Task: estimate the TASK result for a-ZrO2/a-Al2O3 interface with a nearby oxygen vacancy (3.1 Å from interface 2 in a-ZrO2, coordinated by 2 Zr) (remark: one site in one model; a lower structure may be missing; the same calculation in HSE06 missed its lab check).
Answer: transition level above valence band of amorphous ZrO2 (+2/+1) 3.67 eV